Simulation summary

InGa2PSb2 [#156] was studied in PBE, where its density of electronic states g(E) within roughly 0.2 eV on either side of the Fermi level equals 0.102 states/eV per atom.
ordered KIn0.5Al0.5 [#119] was studied in r²SCAN+rVV10, where its computed VBM–CBM gap equals 0.00 eV.
Within PBE, CdSnO3 [#12] (remark: doubtful) is found to have a lattice constant a of 12.58 angstrom.
InAl2P2As [#156] was studied in PBEsol, where its stiffness matrix element C13 equals 41.19 GPa, its stiffness matrix element C33 equals 144.8 GPa and its stiffness matrix element C44 equals 32.50 GPa.
Sc3YAl2N6 [#5] was studied in PBE0, where its computed largest gap near E_F equals 2.711 eV and its computed highest occupied to lowest unoccupied eigenvalue gap equals 2.711 eV.
MnFeS2O8 [#12] was studied in HSE06, where its net magnetic moment μ equals 0.75 μB/atom.
Within LDA, an isolated sheet of BN [#187] (thickness 1 layer) is found to have an energy of cleavage of 0.16 J m-2.
Within r²SCAN+D3(BJ), a sheet of WMoTe4 [Pmn21] (1 layer) is found to have a work function φ of 4.62 eV.
Within LDA, a (100)-oriented LaSbTe surface [#129] (8.8 Å slab) is found to have an electron affinity of 4.50 eV.
Ta incorporated on the vanadium sublattice in VCoSi [#119] (ε_biaxial = -1%, strain plane (001) in the ordered-cell basis, doping level 1/8) was studied in PBEsol, where its lattice constant a equals 3.753 angstrom, its cell length c equals 5.462 angstrom, its avg. dopant–NN distance (4 neighbors) equals 2.369 angstrom and its volume change per atom equals 1.034 %.
In experiments on Hf0.5Ti0.5O2 (phase not stated), the static permittivity is 34.6 (ceramic, furnace-cooled (low) form). ordered Hf0.5Ti0.5O2 [#141] was studied in PBE, where its static relative permittivity equals 28.3.
Within LDA, Ir substituting for Pt (11-fold site) in Pt5SbSi [P4/mmm] (10% Ir) is found to have a density of electronic states g(E) within roughly 0.4 eV on either side of the Fermi level of 0.327 states/eV per atom.
Within PW91, SnPbS2 [#123] is found to have a Γ-point frequency of the computational cell's topmost phonon branch of 130.8 1/cm.
A neutral In vacancy defect in a sheet of InS (36-site supercell) was studied in PBE, where its maximum atom-resolved spin moment equals 0.062 μ_B.
Within rev-vdW-DF2, KNaNb2O6 [#123] is found to have an atomic volume of 12.8 A^3/atom.
VNbO5 [#6] was studied in PBEsol, where its computed VBM–CBM gap equals 0.97 eV.
Ge substituting for As (site 1 of 4) in In5PAs4 [Cm] (1 in 12) was studied in PBEsol, where its computed highest occupied to lowest unoccupied eigenvalue gap equals 0.000 eV.
Within r²SCAN+rVV10, a neutral Zr vacancy defect in ordered Hf0.5Zr0.5O2 [#115] (24-site supercell) is found to have a total spin moment m_s of the cell of 4 μ_B and a maximum atom-resolved spin moment of 0.656 μ_B.
Within PBE+D3(BJ), Hf incorporated on the Sc sublattice in ScAgP2S6 [#163] (1 out of 4) (remark: doubtful) is found to have a ΔE_sub of 1.63 eV.
Within PBE, a neutral Nb vacancy defect (next to 4 C and 2 O) in Nb2OC [#44] (36-site supercell) (remark: doubtful: the moment doesn't fit the electron count, so bands are partly filled on this k-mesh) is found to have a total spin moment m_s of the cell of 0.533 μ_B and a maximum atom-resolved spin moment of 0.067 μ_B.
Vanadium incorporated on the Ti sublattice in TiTaC [#74] (1 out of 8) was studied in r2SCAN (remark: doubtful: the average over energy may be far from the value at the Fermi level itself, and can even change the other way), where its density of electronic states g(E) within roughly 0.4 eV on either side of the Fermi level equals 0.536 states/eV per atom.
Within r²SCAN+D3(BJ)-ATM, a neutral Ga vacancy defect (site 1 of 2) in Ga2ScN3 [#186] (vs. pure elements, 48 atoms/cell) is found to have a ΔE_f of 7.45 eV.
a (10-10)-oriented CuSe surface [#194] (13.4 Å slab) was studied in PBEsol, where its density of electronic states g(E) within roughly 0.2 eV on either side of the Fermi level equals 0.665 states/eV per atom.
A (010) surface slab of Sc2In3AlN6 (about 10 Å thick, orientation given in the ordered crystal's axes, with arsenic in place of the outermost nitrogen) was studied in LDA, where its computed VBM–CBM gap equals 0.00 eV.